First-principles data

* grain-boundary diffusion of O along the Σ11 (113)[1-10] symmetric tilt boundary of fcc Rh: RPBE (remark: the same calculation in r2SCAN missed its lab check) substitutional oxygen energy relative to the most stable oxygen state there 0.34 eV, relative energy of interstitial O, referenced to the most stable O state there 0.00 eV
* O diffusion along the coincidence interface of Cu(111) with Ta-terminated WC-type TaN(0001), lattices matched 4:3 by surface cells, in-plane rotation 30°, TaN lattice strained to fit by -0.6% and -0.6%: DFT-PBEsol (remark: the same calculation in r2SCAN missed its lab check; an idealized interface) substitutional oxygen energy relative to the most stable oxygen state there 0.00 eV, relative energy of interstitial O, referenced to the most stable O state there 0.04 eV
* O diffusion along the Σ13 (431)[-111] symmetric tilt grain boundary in bcc Mo: DFT-r2SCAN (remark: this method missed its lab check) substitutional oxygen energy relative to the most stable oxygen state there 0.61 eV, relative energy of interstitial O, referenced to the most stable O state there 0.00 eV
* O diffusion in fcc Cu along the Σ3 (111) symmetric tilt grain boundary with tilt axis [1-10]: RPBE (remark: the same calculation in r2SCAN missed its lab check) substitutional oxygen energy relative to the most stable oxygen state there 0.27 eV, relative energy of interstitial O, referenced to the most stable O state there 0.00 eV